First-principles data

AgAu3Cd4Sb4 [P-43m, #215] by PET-OMAD-S (machine-learned potential) (remark: doubtful: the cell and its end members may not have kept one structure) => energy of mixing from AuCdSb and AgCdSb in the F-43m structure 2.783 meV/atom